Simulation summary

Compound & Symmetry & Theory & Remark & Result \\
\hline
Lu$_{7}$Bi$_{8}$ScO$_{32}$ & I222 & B3LYP & - & density ρ 9.28 g/cm^3; formation energy ΔE$_{cp}$ relative to the most competing phases 71 meV per atom \\
Mg$_{8}$Sc$_{15}$RhO$_{32}$ & R-3m & r²SCAN0 & - & formation energy from the elements -3.52 eV/atom \\
Na$_{2}$Mn$_{2}$S$_{3}$ & C2/c & r²SCAN+rVV10 & - & bulk modulus K 41 GPa \\
MnPd$_{5}$ & Cmmm & r²SCAN & the magnetic order is undecided & magnetic moment per atom 0.92 μB/atom \\